First-principles data

r2SCAN run on Sr2Cu2AlGaN2 (No. 11), 2 + 2 superlattice finished: average distance between each Ga atom and its closest neighbour = 1.830 angstrom, average distance between each Al atom and its closest neighbour = 1.782 angstrom